compound & space group & system & theory & remark & result \\
\hline
MgPtO3 & R3c & (11-20) surface, 7.7 Å film & PBEsol & - & E_vac − E_F 6.08 eV \\
MgPbS2 (magnesium lead sulfide) & C2/m, #12 & (100)-oriented surface, 14.0 Å slab & mBEEF & - & E_vac − E_VBM 4.64 eV \\
PbSnS2 (lead tin sulfide) & Pmmn, #59 & (100)-oriented surface, 8.2 Å slab & vdW-DF-cx & doubtful: it includes the strain energy of another functional's geometry & surface formation energy 0.40 J m⁻² \\
LiLa2O3H & Immm & (010) surface, 3.7 Å film & PBEsol & - & calculated VBM–CBM gap 3.38 eV \\
cadmium metagermanate(001) slab & C2/c, #15 & 7.9 Å slab & r2SCAN & - & surface formation energy 1.19 J m⁻² \\
YSc2Ir3 & P4/mmm & (110) surface, 9.1 Å film & LDA & - & E_vac − E_F 4.22 eV \\
intermetallic MnPdCo3Ni3 & Pm, #6 & - & PET-OMat-S (machine-learned potential) & - & transverse sound velocity v_t of the polycrystalline aggregate 2.783 km s⁻¹; θ_D^el 408.6 K \\
ordered Hf0.5Zr0.5SnS4 & C2/m, #12 & substitutional Cl on the S site (next to 1 Hf, 1 Sn and 1 Zr), sublattice concentration 1/32 & PET-OMat-S (machine-learned potential) & - & substitutional energy -1.59 eV \\
magnesium boron nitride & P63/mmc, #194 & substitutional Ge on the B site, sublattice concentration 1/8 & DD-RSH-CAM & doubtful: the run may have ended in a false, metastable or unconverged electronic or spin state & calculated maximum bandgap in the neighbourhood of the Fermi energy 0.869 eV; calculated ε(lowest unoccupied) − ε(highest occupied) 0.000 eV; total spin moment per cell 0.500 μ_B; maximum local spin moment 0.140 μ_B \\
Ba2CuGe2O7 & P-421m, #113 & substitutional N on the O site (next to 2 Ge), sublattice concentration 1/28 & HISS & doubtful & calculated maximum bandgap in the neighbourhood of the Fermi energy 2.836 eV \\
SrPd2Au4 & I4/mmm & (100) surface, 10.4 Å film & PBEsol & - & surface formation energy 1.16 J m⁻² \\
sodium hydrogen fluoride & Pnnm, #58 & substitutional Hg on the Na site, sublattice concentration 1/8 & SCAN+rVV10 & doubtful: it includes the strain energy of another functional's geometry & substitutional energy 5.11 eV \\
intermetallic Ca2Pd2Au3 & C2/m, #12 & - & PET-OMat-S (machine-learned potential) & - & formation energy from the elements -0.67 eV/atom \\
Nb5Te4 (niobium telluride) & I4/m, #87 & substitutional Na on the Nb site (12-fold site), sublattice concentration 1/15 & HSE06 & - & substitutional energy 2.42 eV \\
intermetallic Cu3Pd5Sn3 & Cm, #8 & - & HSE06 & - & V/N 15.7 A^3/atom \\
BrO2SrTl(010) slab & P21/m, #11 & 4.4 Å slab & PBEsol & - & surface formation energy 0.37 J m⁻² \\